DFT results

Within B3LYP-D4/C-PCM, the AlF2(H2O)–NHAl(OH)2(H2O) molecule in water (dash indicates the target bond, before onset of attack) is found to have a length of the Al–N bond to the leaving group of 1.907 Å.